1. Ca4Ag3Au (Pmm2), Mössbauer signal from 197Au nuclei: r²SCAN Au Mössbauer ΔE_Q 1.40 mm/s, main component V_zz of the EFG tensor at Au 12.2 ×10²¹ V/m², asymmetry parameter of the electric field gradient at Au 0.73
2. Cs2Pd2Au (R-3m), 197Au Mössbauer spectrum: r2SCAN+rVV10 Au Mössbauer ΔE_Q 3.30 mm/s, main component V_zz of the EFG tensor at Au 31.1 ×10²¹ V/m², asymmetry parameter of the electric field gradient at Au 0.00